Computed values

The (10-11) surface of Ta6Zn7 (R-3m) (12.8 Å film) was studied in r²SCAN+SOC, where its work function equals 4.08 eV. Within rVV10, Ta$_{9}$As$_{2}$Te$_{16}$ (P1) (middle pair) (remark: doubtful: the cells may differ in a second way, such as a distortion that only some of them made, so their differences needn't come from the stated change) is found to have a pair interaction energy E$_{int}$ (negative values indicate attraction) of 0.229 eV. Within hybrid DFT (HSE06), In$_{3}$AuSr$_{2}$(010) surface (Cm) (4.9 Å film) (remark: doubtful: it includes the strain energy of another functional's geometry) is found to have a surface energy γ of 0.71 J/m2. A neutral Va$_{\mathrm{Y}}$ center in a sheet of YFBr$_{2}$ (36-atom cell) was studied in r²SCAN+rVV10, where its ionization potential (IP) equals 6.93 eV. A Zn$_{\mathrm{Pd}}$ center (8-fold site) in Pd$_{5}$Ba (P6/mmm) (1 in 30) was studied in DFT (r2SCAN), where its lattice parameter a equals 5.539 angstrom, its c equals 4.367 angstrom, its mean dopant–neighbour distance over the 8 closest atoms equals 2.662 angstrom and its relative change in volume per atom equals -0.162 %. A neutral Va$_{\mathrm{Te}}$ center (site 3 of 4) in ZnCd$_{5}$S$_{2}$Te$_{4}$ (P3m1) (48-atom cell, from the pure elements) was studied in DFT (PBEsol), where its energy of formation equals 2.31 eV. A neutral Zr$_{\mathrm{i}}$ center in Mn$_{2}$ZrLiSe$_{6}$ (P$\bar{3}$m1) (30-atom cell, from the pure elements) was studied in DFT (PBEsol) (remark: doubtful: it includes the strain energy of another functional's geometry), where its energy of formation equals -2.49 eV. A Ru$_{\mathrm{Zn}}$ center (site 3 of 3) in α-zinc phosphide (P4$_{2}$/nmc) (1 in 24) was studied in DFT (r2SCAN), where its substitutional energy equals 1.57 eV. A Ru$_{\mathrm{Ti}}$ center in beta-aluminum titanate (Cmcm) (1 in 6) was studied in r²SCAN+D3(BJ), where its total magnetic moment per cell equals 2 μB and its maximum local spin moment equals 1.233 μB. Within DFT (r2SCAN), Na3Ag3Mn3Te5S (P31m) (middle pair) (remark: not the ground state) is found to have a total magnetic moment per cell of 30 μB, a maximum local spin moment of 4.471 μB and a pair interaction energy E$_{int}$ (negative values indicate attraction) of -0.066 eV. Within hybrid DFT (HSE06), Al$_{5}$ZrSc$_{2}$(100) surface (I4/mmm) (8.2 Å film) is found to have a work function of 3.84 eV. Within DFT (PBEsol), Al$_{3}$PdSc$_{3}$Si$_{2}$(10$\bar{1}$0) surface (P$\bar{6}$2m) (5.7 Å film) is found to have a work function of 3.55 eV. Pt$_{2}$La$_{2}$Ca(100) surface (P4/mbm) (11.9 Å film) was studied in DFT (PBEsol), where its surface energy γ equals 1.05 J/m2. Within DFT (PBEsol), a Ta$_{\mathrm{W}}$ center (site 1 of 2) in W$_{3}$O$_{8}$ (P2/c) (1 in 12) is found to have a substitutional energy of -2.66 eV. Within DFT (r2SCAN), a Zn$_{\mathrm{Al}}$ center in AlHf$_{4}$Ge$_{7}$ (C2) (1 in 4) is found to have a substitutional energy of 0.36 eV. Within DFT (r2SCAN), a neutral Pd vacancy in CoPd2Ni9 (P4/mmm) (48-atom cell, from the pure elements) is found to have an energy of formation of 1.71 eV. Within vdW-DF2, a B$_{\mathrm{C}}$ center (site 6 of 8) in Si$_{3}$C$_{4}$ (Imm2) (6.25% B) is found to have a DOS within ~0.4 eV of E$_{F}$ of 0.020 states/eV per atom. GaSc$_{2}$F$_{9}$ (P$\bar{3}$m1) was studied in DFT (r2SCAN) (remark: doubtful: two programs disagree under PBEsol), where its electron effective mass m* equals 4.37 mₑ. RhIrLa$_{6}$O$_{14}$ (C2/m) was studied in BLYP (remark: doubtful: it includes the strain energy of another functional's geometry), where its E$_{mix}$ (ref. La$_{3}$IrO$_{7}$ and La$_{3}$RhO$_{7}$, both Cmcm) equals -7.939 meV per atom. A Mg$_{\mathrm{Mn}}$ center (next to 4 Ge and 4 Mn) in inverse Heusler CoMn$_{2}$Ge (12.5% Mg) was studied in PBEsol+DMFT, where its largest persistent d-electron local moment in the paramagnet equals 3.030 μB and its max. instantaneous d moment equals 3.285 μB. Within PET-OMat-S (machine-learned potential), Cr$_{6}$N$_{2}$AsP (I$\bar{4}$2m) is found to have an isotropic aggregate V$_{S}$ of 3.847 km s⁻¹ and a Θ$_{D}$ (elastic) of 575.9 K. Within AM05, a neutral Li interstitial in Zr3GeO8 (I-42m) (24-atom cell) (remark: doubtful: the moment doesn't fit the electron count, so bands are partly filled on this k-mesh) is found to have a total magnetic moment per cell of 0.892 μB and a maximum local spin moment of 0.195 μB. Within DFT (PBEsol), a neutral In$_{\mathrm{i}}$ center in Ga$_{3}$InAs$_{4}$ (Pm) (32-atom cell, from the pure elements) (remark: doubtful: a label or description may not fit the structure that was computed) is found to have an energy of formation of 2.20 eV. Within MACE-MPA-0 (machine-learned potential), Sb$_{4}$SeTe$_{5}$(010) surface (Imm2) (12.3 Å film) (remark: doubtful: the cells may differ in a second way, such as a distortion that only some of them made, so their differences needn't come from the stated change) is found to have a surface energy γ of -0.07 J/m2.